First-principles data

Crystal & Space group & System & Method & Remark & Result \\
\hline
GaInZnO$_4$ & #160 & Li$_\text{In}$, modeled as ordered, 1 x 10^20 defects per cm^3 of charge -2, ignoring phonon scattering by free carriers, mean over all directions & HSE06 (partly with r²SCAN force constants) + T-matrix and Boltzmann transport & the same calculation in r2SCAN missed its lab check on dopants that give free carriers; the defect's scattering is probably a little low; the real, disordered material conducts heat much less well; probably a little high, from the phonon mesh; rough, as an atom is too loosely held to be harmonic & reduction in lattice thermal conductivity at 300 K 23 %; additional thermal resistivity at 300 K 12 m K/kW \\
SiO$_2$ & - & primary knock-on oxygen atom, α-quartz lattice, CN = 2 (Si), N$_{atoms}$ = 180, T = 0 K, angle of recoil to [000-1] ≈ 3°, to an outward bond vector = 45°, impact parameter b = 1.2 Å for Si at 1.1 Å along the recoil direction & r²SCAN molecular dynamics & this method missed its lab check in oxides; from the kinematics of one head-on collision with a free atom & threshold H ion energy for any lasting displacement damage 88.3 eV; threshold He ion energy for any lasting displacement damage 30.8 eV; threshold B ion energy for any lasting displacement damage 20.5 eV; threshold F ion energy for any lasting displacement damage 19.8 eV; threshold Ar ion energy for any lasting displacement damage 24.1 eV; threshold As ion energy for any lasting displacement damage 34.0 eV \\